Simulation summary

transition-state theory on r²SCAN+rVV10 (no better than guessing on published processes) run on pristine Mo(110) compared with an amorphous Si3N4 surface carrying 4.3 NH2 and 4.3 NH groups per nm², initial uptake of bis(ethylbenzene)molybdenum after the inhibitor pyridine (100 Pa; a layer with a one-molecule gap in each cell wherever it stays), precursor at 10 Pa (remark: this method missed its lab check on sticking probabilities; first steps on ideal surfaces, not a film's selectivity; one patch of a glass that a learned potential made; the slab has a lower form; this approach missed its lab check on selectivity; uptake on Mo(110) is rough; uptake on Si3N4 is rough) finished: lg of the substrate-to-substrate uptake rate ratio, Mo(110) divided by Si3N4, T = 150 °C = 1.1, lg of the substrate-to-substrate uptake rate ratio, Mo(110) divided by Si3N4, T = 250 °C = 1.0, lg of the substrate-to-substrate uptake rate ratio, Mo(110) divided by Si3N4, T = 350 °C = 1.0
r2SCAN run on monoclinic HfZrO4 (#7), C–H complex (C_O–H_i), polar orthorhombic phase, Hf and Zr in alternate (001) planes, charge +3, on the O site with 2 Zr at 2.04 to 2.16 Å and 1 Hf at 2.13 Å finished: q_Bader(O) averaged over 2 atoms 1.9 Å from the defect center = -1.23 e, atoms-in-molecules (AIM) charge of one zirconium atom 2.3 Å from the defect's center = 2.63 e, atoms-in-molecules (AIM) charge of one hafnium atom 2.5 Å from the defect's center = 2.55 e, atoms-in-molecules (AIM) charge of one oxygen atom 2.5 Å from the defect's center = -1.35 e, atoms-in-molecules (AIM) charge of one oxygen atom 2.6 Å from the defect's center = -1.31 e, q_Bader(O) averaged over 2 atoms 2.8 Å from the defect center = -1.34 e
PBE0-D3(BJ)/SMD//B3LYP-D4 run on aqueous cleavage of the Si-O bond of SiF2-O in the ring SiF2O(SiH2O)3 (a cluster model of SiO2) by water, 3 further explicit waters, in pure water, associative path (remark: this method missed its lab check) finished: free energy of the product complex with respect to the isolated reactants at 25 °C = 20.1 kJ mol⁻¹
ωB97M-V//ωB97X-D3(BJ) run on unimolecular dissociation pathway C2F5COF⁻ → CF3⁻ + CF2CFO in vacuum, parent molecule: pentafluoropropionyl fluoride (remark: not checked against measurements) finished: dissociation energy at 0 K = 2.43 eV